an isolated Al2O3(100) slab of 6 cation layers built from the θ phase (C2/m) (hkl for a 11.8 × 2.9 × 5.6 Å cell, adsorbate-free, in-plane cell optimized, areas quoted as cleaved) was studied in r²SCAN+rVV10 (remark: not checked against measurements), where its lower principal in-plane strain from the bulk's lattice (positive if tensile) equals -1.17 %, its higher principal in-plane strain from the bulk's lattice (positive if tensile) equals -0.68 % and its energy gained by relaxing the in-plane lattice equals 5.1 meV per cation.